Crystal, Space group, Case, Functional, Net spin moment of the cell [μB]
CdZn5O6, C222, "N substituting for O (next to 1 Cd and 3 Zn), 1 in 12", LDA, 1